DFT results

Calculations on a neutral Te-on-As antisite in a sheet of As2Te3 (30-atom cell, Te-rich) with r2SCAN yield a defect formation energy of 0.8 eV.
Calculations on a neutral I vacancy in RbKBrI (P4/mmm) (32-atom cell, from the pure elements) with PBE yield a defect formation energy of 3.6 eV.
Calculations on a neutral Sn vacancy (site 3 of 3) in Sn3SiGe4 (Cm) (32-atom cell, from the pure elements) with r2SCAN+rVV10 (remark: doubtful: it includes the strain energy of another functional's geometry) yield a defect formation energy of 1.9 eV.
With PBE+D3(BJ), we obtain for neutral antisite As on the In sublattice (site 6 of 6) in ordered InP₀.₅As₀.₅ (Pm) (supercell size: 24 atoms, reference: pure elements) (remark: doubtful: it includes the strain energy of another functional's geometry) a defect formation energy of 1.6 eV.
With PBE, we obtain for a neutral missing Si atom (site 4 of 4) in Sn₂Si₄C₅Ge (Pm) (supercell size: 24 atoms, reference: pure elements) a defect formation energy of 6.0 eV.
With RPBE, we obtain for a neutral missing H atom (site 2 of 2) in a sheet of CaH₄CdO₄ (supercell size: 20 atoms, reference: pure elements) a defect formation energy of 2.8 eV.
Calculations on a neutral O interstitial in Bi₃SbSTe₅ (P1) (supercell size: 30 atoms, reference: pure elements) with revTPSS (remark: doubtful: it includes the strain energy of another functional's geometry) yield a defect formation energy of -0.6 eV.
With MACE-MPA-0 (machine-learned potential), we obtain for a neutral Si-on-Ge antisite in Mg2GeSiO6 (R3) (40-atom cell, from the pure elements) a defect formation energy of -2.8 eV.
With PET-MAD-S 1.6 (machine-learned potential), we obtain for a neutral missing Mo atom (site 1 of 2) in ordered W₀.₂₅Mo₀.₇₅N (P6̄m2) (supercell size: 32 atoms, reference: pure elements) a defect formation energy of 0.1 eV.
Calculations on a neutral missing Sb atom (site 2 of 6) in AlGa₂Sb₃ (P3m1) (supercell size: 36 atoms, reference: pure elements) with PET-OMat-S (machine-learned potential) yield a defect formation energy of 2.6 eV.
With PBEsol, we obtain for a neutral In-on-Al antisite in InAlO3 (P63/mmc) (30-atom cell, from the pure elements) a defect formation energy of 3.9 eV.
With SevenNet-0 (machine-learned potential), we obtain for a neutral Ti-on-Ga antisite in L10 TiGa (P4/mmm) (32-atom cell, Ga-rich) a defect formation energy of 2.1 eV.